[DFT (r2SCAN)] Ti2CN (I41/amd, #141), B bound to the C vacancy, boron with 6 Ti in its first coordination shell (remark: not checked against measurements; the lone vacancy reconstructs, with one N atom moved from its own site to a site of C): interstitial B–vacancy binding energy without zero-point correction (positive = attractive) = 3.97 eV, interstitial B–vacancy binding energy including zero-point energy (positive = attractive) = 4.00 eV
[DFT (r2SCAN)] Mo3Si (trimolybdenum silicide) (Pm-3n, #223), B bound to the Si vacancy, boron with 12 Mo in its first coordination shell (remark: not checked against measurements): interstitial B–vacancy binding energy without zero-point correction (positive = attractive) = 5.25 eV, interstitial B–vacancy binding energy including zero-point energy (positive = attractive) = 5.32 eV